Computed values

Q: What does PET-OMAD-S (machine-learned potential) give for 4H-germanium (biaxially strained by +1% in the (0001) plane)?
A: The softest optical mode frequency at q = 0 (negative if unstable) is 47.66 1/cm.

Task: estimate the r2SCAN result for marcasite iron(II) disulfide (#58) (+2% (001) biaxial strain, out-of-plane dimension fixed).
Answer: softest optical mode frequency at q = 0 (negative if unstable) 203.8 1/cm